DFT results

With r2SCAN+rVV10, we obtain for FeB₁₂H₁₂ [P-1, #2] a volume per atom of 9.0 A^3/atom.
Calculations on Sc₅O₆ [C2/m, #12] with r2SCAN yield a stiffness coefficient c11 of 301 GPa, a stiffness coefficient c12 of 93.7 GPa, a stiffness coefficient c13 of 103 GPa, a stiffness coefficient c22 of 307 GPa, a stiffness coefficient c23 of 107 GPa and a stiffness coefficient c33 of 282 GPa.
Calculations on Y₂Sc₂Ge₂C [I4/mmm, #139] with HSE06 yield a calculated bandgap of 0.00 eV.
With r2SCAN + spin-orbit coupling, we obtain for KTlZnCl₆ [P312, #149] an energy separation of the spin-split valence bands of 8 meV, a linear-in-k valence-band spin-splitting parameter of 0.06 eV Å and an energy separation of the spin-split conduction bands of 0.00 meV.
Calculations on Ag₂CuMgF₆ [P2₁/c, #14] with r2SCAN+U yield an average partial charge on silver by Bader partitioning of 0.80 e, an average partial charge on copper by Bader partitioning of 1.47 e, an average partial charge on magnesium by Bader partitioning of 1.79 e and an average partial charge on fluorine by Bader partitioning of -0.81 e.
With r2SCAN, we obtain for Ti₅P₂ [C2/c, #15] a P-site V_zz of 2.44 ×10²¹ V/m² and a P quadrupolar asymmetry parameter η_Q of 0.65.
With r2SCAN, we obtain for CrMoN₂ [P6₃/mmc, #194] a bulk modulus of 272 GPa.
Calculations on RbCeAgS₃ [Cmcm, #63] with r2SCAN+rVV10 shifted to the HSE06 gap yield a long-wavelength refractive index of 2.47, a high-frequency dielectric constant ε_∞ of 6.08, a RI at 589 nm of 3.02, a birefringence Δn at long wavelengths of 0.345, a birefringence (λ = 589 nm) of 0.964 and a lowest photon energy with direct absorption coefficient α_dir ≥ 1 μm⁻¹ of 2.11 eV.
Calculations on monoclinic silicon pyrophosphate with r2SCAN yield an average electron effective mass of 0.53 mₑ.
Calculations on VCr₂Co₅ [I4/mmm, #139] with r2SCAN yield a V-site V_zz of -0.01 ×10²¹ V/m², a Cr-site V_zz of -2.65 ×10²¹ V/m², a Cr quadrupolar asymmetry parameter η_Q of 0.00, a magnitude of C_Q(Cr) of 9.63 MHz and a highest-frequency Cr NQR line of 4.81 MHz.
Calculations on BaMn2Ru4O11 [C2/c] with r2SCAN+U yield a total magnetic moment per atom of 0.11 μB/atom.
Calculations on SrYIn₄O₈ [R3m, #160] with r2SCAN yield a wavelength of the reflectance dip of 560 nm and a reflectivity at the dip of 4 %.
Calculations on Mg₇Zn₃ [C2/m, #12] with r2SCAN yield a bulk modulus of 47 GPa.
With r2SCAN, we obtain for LiCrAsO [Pmma, #51] a reflectivity for light of wavelength 450 nm of 33 %, a reflectivity for light of wavelength 550 nm of 31 %, a reflectivity for light of wavelength 633 nm of 31 % and a reflectivity for light of wavelength 650 nm of 31 %.
Calculations on Lu(NO₃)(OH)₂ [P2₁, #4] with r2SCAN+rVV10 yield a Lu-site V_zz of -9.39 ×10²¹ V/m², a Lu quadrupolar asymmetry parameter η_Q of 0.80, a magnitude of C_Q(Lu) of 792 MHz, a highest-frequency Lu NQR line of 158 MHz, a N-site V_zz of -0.96 ×10²¹ V/m² and a N quadrupolar asymmetry parameter η_Q of 0.77.
Calculations on AgNiF₃ [R-3c, #167] with r2SCAN+U yield an average partial charge on silver by Bader partitioning of 0.80 e, an average partial charge on nickel by Bader partitioning of 1.50 e and an average partial charge on fluorine by Bader partitioning of -0.77 e.
With r2SCAN shifted to the HSE06 gap, we obtain for Ag₃BiF₆ [P2₁/c, #14] a long-wavelength refractive index of 1.78, a high-frequency dielectric constant ε_∞ of 3.16, a RI at 589 nm of 1.82, a birefringence Δn at long wavelengths of 0.020, a birefringence (λ = 589 nm) of 0.025 and an Abbe number (ν_d) of 27.
With r2SCAN+rVV10 shifted to the HSE06 gap, we obtain for CaAg₂(CO₃)₂ [P-3, #147] a lowest photon energy with direct absorption coefficient α_dir ≥ 1 μm⁻¹ of 4.83 eV, a calculated excess of the optical onset over the energy gap of 0.89 eV, a lowest photon energy with direct absorption coefficient α_dir ≥ 10 μm⁻¹ of 6.60 eV, an absorption coefficient at 589 nm from direct transitions of 0.00 per μm and a limiting efficiency of a 0.5-micrometre-thick solar cell based on the direct absorption spectrum of 0.0 %.
Calculations on Sc2Mn3Si5 [Ibam] with r2SCAN yield a number of electrons in occupied 3d states per Sc atom of 2.0, a scandium 3d band centre (filled states only, Fermi level at zero) of -2.47 eV, a number of electrons in occupied 3d states per Mn atom of 6.1, a manganese 3d band centre (filled states only, Fermi level at zero) of -2.13 eV, a number of electrons in occupied 3p states per Si atom of 2.9 and a silicon 3p band centre (filled states only, Fermi level at zero) of -4.08 eV.
With r2SCAN+U, we obtain for Rb₂WF₆ [P-3m1, #164] a number of electrons in occupied 4p states per Rb atom of 6.0, an occupied Rb 4p band center relative to the valence band maximum of -10.03 eV, a number of electrons in occupied 5d states per W atom of 3.3, an occupied W 5d band center relative to the valence band maximum of -4.08 eV, a number of electrons in occupied 2p states per F atom of 5.6 and an occupied F 2p band center relative to the valence band maximum of -4.91 eV.
Calculations on Sc₃CoZn₂ [P4/mmm, #123] with r2SCAN yield a logarithmic derivative of the magnetic moment with respect to volume of 1.25 and an inverse volume compressibility of 86.6 GPa.
Calculations on scandium trifluoride [R-3c, #167] with r2SCAN shifted to the HSE06 gap yield a lowest photon energy with direct absorption coefficient α_dir ≥ 1 μm⁻¹ of 9.31 eV, a calculated excess of the optical onset over the energy gap of 0.43 eV, a lowest photon energy with direct absorption coefficient α_dir ≥ 10 μm⁻¹ of 9.36 eV, an absorption coefficient at 589 nm from direct transitions of 0.00 per μm and a limiting efficiency of a 0.5-micrometre-thick solar cell based on the direct absorption spectrum of 0.0 %.
Calculations on Fe₅Zn₃ [Cmmm, #65] with r2SCAN yield a stiffness coefficient c11 of 158 GPa, a stiffness coefficient c12 of 136 GPa, a stiffness coefficient c13 of 124 GPa, a stiffness coefficient c22 of 169 GPa, a stiffness coefficient c23 of 145 GPa and a stiffness coefficient c33 of 166 GPa.
Calculations on NbFeIrPt [I-4m2, #119] with r2SCAN yield a stiffness coefficient c11 of 333 GPa, a stiffness coefficient c12 of 220 GPa, a stiffness coefficient c13 of 188 GPa, a stiffness coefficient c33 of 423 GPa, a stiffness coefficient c44 of 142 GPa and a stiffness coefficient c66 of 190 GPa.
With r2SCAN, we obtain for La₃AuSi₃ [Imm2, #44] a stiffness coefficient c11 of 122 GPa, a stiffness coefficient c12 of 56.9 GPa, a stiffness coefficient c13 of 53.0 GPa, a stiffness coefficient c22 of 116 GPa, a stiffness coefficient c23 of 43.6 GPa and a stiffness coefficient c33 of 141 GPa.
With r2SCAN, we obtain for NdTaO4 [P21/c] a distance between the nearest tantalum and oxygen atoms of 1.91 Å and a distance between the nearest neodymium and oxygen atoms of 2.32 Å.
Calculations on Zr₂TeS₃ [C2/m, #12] with r2SCAN+rVV10 yield an average electron effective mass of 0.81 mₑ.
With r2SCAN+U, we obtain for Tl4CdPu3O12 [Im-3m] a volume per atom of 15.8 A^3/atom.
Calculations on Ca₃PtIn₅ [P-62m, #189] with r2SCAN yield a width of the hyperbolic region of 0.00 eV and an average interband ε₂ between 800 and 2500 nm of 32.
Calculations on C₁₅H₁₁NOS₂ [P-1, #2] with r2SCAN+rVV10 yield an electron density-of-states effective mass of 6.2 mₑ, a CB effective density of states at room temperature of 3.9e+20 cm^-3, a spacing of the two lowest CBs of 0.03 eV, an effective mass of holes of 3.2 mₑ, a hole density-of-states effective mass of 6.7 mₑ and a VB effective density of states at room temperature of 4.3e+20 cm^-3.
With r2SCAN+rVV10, we obtain for C12H13F3N2O4 [P21] a volume per atom of 9.1 A^3/atom.
With HSE06, we obtain for NaLi₂CoF₆ [P1, #1] a calculated bandgap of 4.31 eV.